DFT results

Formula & Case & Functional & Remark & E$_{vac}$ − E$_F$ [eV] \\
\hline
ordered WSe$_{0.5}$Te$_{1.5}$ & Sb at the Te position ($\mathrm{Sb_{Te}}$) (site 1 of 3) in a sheet, 1 in 18 & r2SCAN+rVV10 & doubtful & 4.84 \\